DFT results

Q: What does r2SCAN+rVV10//rev-vdW-DF2 give for the H-transfer step from adsorbed CH3C(O)CHC(CH2)O to the Co(0001) surface, CH3C(O)CHC(CH2)O* → CH2C(O)CHC(CH2)O* + H* (remark: the same calculation in rev-vdW-DF2 missed its lab check)?
A: The intrinsic activation energy of the surface step, from the adsorbed reactant is 0.96 eV.